Computed values

At the RPBE on r²SCAN+rVV10 geometries level, a wurtzite AlN(0001) capacitor with short-circuited Ta(111) electrodes (monodomain ferroelectric 8 cation layers thick, bcc Ta strained to be commensurate with it, sharp interfaces) (remark: the same calculation in r2SCAN+rVV10 missed its lab check; an electrode reconstructed; includes any change in the interface's bonding) shows an electron barrier change ΔΦn upon polarization switching (away from the electrode minus toward it) of -0.09 eV.